DFT results

[a dielectric-dependent hybrid + spin-orbit coupling] potassium niobate/SrZr₀.₅Ge₀.₅O₃ heterojunction, (001) orientation, at the in-plane lattice constant of SrZr₀.₅Ge₀.₅O₃: VBO (KNbO₃ − SrZr₀.₅Ge₀.₅O₃) = 0.301 eV, theoretical band gap Eg of KNbO₃ = 2.935 eV, theoretical band gap Eg of SrZr₀.₅Ge₀.₅O₃ = 6.727 eV
[DFT-r2SCAN] Sn in place of Si at the interface of CoSi2(001) on Si(001), with half a plane of Co, 1.69×10¹⁴ per cm² (remark: the contact is strongly strained; an idealized interface; this method failed its lab check): site energy w.r.t. the main interface site (substitutional, bulk-like Si) = 0.33 eV, relative energy (Si site in the 7th atomic layer of Si vs. main interface site) = 0.30 eV, ΔE (substituting for Si in Si atomic layer 3, relative to the main interface site) = 0.21 eV, energy change on moving the impurity from the main interface site to a substitutional site in the first silicon atomic layer = 0.18 eV, site energy when replacing silicon in the second atomic layer of CoSi₂, with the main interface site taken as zero = 0.00 eV, dopant energy on the Si sublattice deep inside CoSi₂, relative to the primary interface site = 1.23 eV
[r2SCAN+rVV10] titanium monosilicide (110)/cuprous oxide (110) (remark: this method failed a lab check: work of separation): separation work = 2.98 J m⁻²
[r2SCAN+rVV10] ML indium monoselenide/HfSiS: unrelaxed W_sep = 0.288 J m⁻², height of the monolayer above the substrate surface = 3.124 Å, work function Φ of the contact = 4.750 eV, shift of the vacuum level caused by the 2D overlayer = -0.028 eV
[r2SCAN+rVV10] palladium (100)/LSO (111̄) (remark: this method failed a lab check: work of separation): separation work = 1.29 J m⁻²
[r2SCAN+rVV10 with HSE06 band edges] zinc rhodium oxide (110)/lanthanum indate (001) heterojunction: VBO (ZnRh₂O₄ − LaInO₃) = 1.10 eV, CBO (ZnRh₂O₄ − LaInO₃) = -0.31 eV
[r2SCAN+rVV10] F-43m InSb(110) on Pnma PrScO3(100): separation work = 0.52 J m⁻², minimum interfacial distance = 2.08 Å, interface dipole Δ = 0.87 eV
[DFT-r2SCAN] amorphous Mg0.9Sm0.1O1.05 on Si3Ge (remark: a learned potential made the glass; this method failed its lab check): volumetric mass density of the gate dielectric = 3.702 g/cm3, high-frequency dielectric constant of the insulator = 3.087
[r2SCAN+rVV10] Ag₂BaSnS₄ (001)/cesium tellurium chloride (110): separation work = 0.23 J m⁻², minimum interfacial distance = 2.83 Å, interface dipole Δ = 0.88 eV
[r2SCAN+rVV10] P3m1 CuScS2(11-20) on Imma MgB7(011): separation work = 1.91 J m⁻², minimum interfacial distance = 1.96 Å, interface dipole Δ = -0.66 eV
[DFT-r2SCAN] largely disordered Cr3Tl on amorphous HfO2 with 7 O/nm² between them (remark: a learned potential made the glass; this method failed its lab check): metal gate effective work function = 4.413 eV
[DFT-r2SCAN] Au₃W electrode on silica (remark: a learned potential made the glass): metal gate effective work function = 4.782 eV, Φm,vac (separated metal slab) = 4.876 eV, rigid work of separation = 0.213 J m⁻²
[r2SCAN+rVV10] silver indium sulfide (110)/zinc germanium arsenide (110): separation work = 1.40 J m⁻², minimum distance across the interface = 2.29 Å, interface dipole Δ = 0.23 eV
[DFT-r2SCAN] B in place of Ga or In at the interface of In0.5Ga0.5As on InP(001), 1.43×10¹⁴ per cm²: dopant energy on the Ga sublattice deep inside In₀.₅Ga₀.₅As, relative to the primary interface site = 0.17 eV
[r2SCAN with HSE06 band edges] Pt₃Sn/silicon (110) interface (remark: this method failed its lab check): n-type Schottky barrier = 0.70 eV, p-type Schottky barrier = 0.42 eV
[r2SCAN with HSE06 band edges] Zr on CdTe(110) (remark: this method failed a lab check: a barrier's change between two contacts on one III–V crystal; this method failed a lab check: a barrier's change between two nitrides or other such compounds on Si or Ge): n-type Schottky barrier = -0.04 eV, p-type Schottky barrier = 1.28 eV
[r2SCAN+rVV10] zinc germanium phosphide (110)/ceria (110): separation work = 1.40 J m⁻², minimum interfacial distance = 1.82 Å, interface dipole Δ = 2.19 eV
[a dielectric-dependent hybrid + spin-orbit coupling] Ba₀.₅Sr₀.₅TiO₃/calcium zirconate heterojunction, (001) orientation, at the in-plane lattice constant of CaZrO₃ (remark: this method failed a lab check: barrier for electrons): CBO (CaZrO₃ − Ba₀.₅Sr₀.₅TiO₃) = 2.138 eV
[r2SCAN+rVV10] Hf₂Ge (101)/Ca₂Ga₂O₅ (110) (remark: this method failed a lab check: work of separation): separation work = 2.04 J m⁻²
[r2SCAN+rVV10] gallium arsenide (110)/silver indium sulfide (110): separation work = 1.38 J m⁻², minimum distance across the interface = 2.31 Å, interface dipole Δ = -0.24 eV
[r2SCAN+rVV10] boron nitride (110) (zinc blende structure)–indium (101) interface: interfacial spacing d = 2.72 Å
[DFT-r2SCAN] Ti5Si3 on Si(001), with segregated N: interface energy E_int = 0.52 J m⁻²
[r2SCAN+rVV10] strontium molybdate (112)/yttrium fluoride (101): separation work = 0.96 J m⁻², minimum interfacial distance = 2.36 Å, interface dipole Δ = -0.45 eV
[DFT-r2SCAN] gallium nitride–Si₀.₆Ti₀.₄O₁.₂₂N₀.₅₂ interface (remark: a learned potential made the glass): volumetric mass density of the gate dielectric = 2.702 g/cm3, high-frequency dielectric constant of the insulator = 3.444